DFT results

At the r²SCAN level, germanane (GeH) (space group P63mc) shows a magnetic moment per atom of 0.00 μB per atom.